{"compound": "SiO2/Si(001) stack (structure 3)", "system": "added S atom (bonded to 2 Si at 2.12 Å with an angle of 114°; 1.9 Å into the Si from the interface) at a regular Si-Si bond with added S (charge 0; 1.5 Å into the Si from the interface) in a stack", "method": "HSE06 hybrid DFT", "remark": "one small model of the interface", "ground-state intrinsic atomic orbital charge q_IAO of S [e]": -0.45}